| compound | symmetry | system | theory | remark | result |
|---|---|---|---|---|---|
| zinc-blende boron monoarsenide | - | Fe interstitial | r2SCAN | - | iron Bader net charge at a total defect charge of +1 0.55 e; iron Bader net charge at a total defect charge of 0 0.38 e |
| α-quartz SiO2 | P3221 | Fe on Si's site | r2SCAN | - | iron Bader net charge at a total defect charge of +1 1.98 e; iron Bader net charge at a total defect charge of 0 1.94 e; iron Bader net charge at a total defect charge of -1 1.87 e; iron Bader net charge at a total defect charge of -2 1.42 e |
| B4C (tetraboron carbide) | Cm, monoclinic | Fe interstitial | r2SCAN | - | iron Bader net charge at a total defect charge of +1 0.64 e; iron Bader net charge at a total defect charge of 0 0.40 e; iron Bader net charge at a total defect charge of -1 0.29 e; iron Bader net charge at a total defect charge of -2 0.21 e |
| α-gallium sesquioxide | R-3c, rhombohedral | Fe substituting for Ga | r2SCAN | this charge state isn't settled | iron Bader net charge at a total defect charge of +1 1.94 e |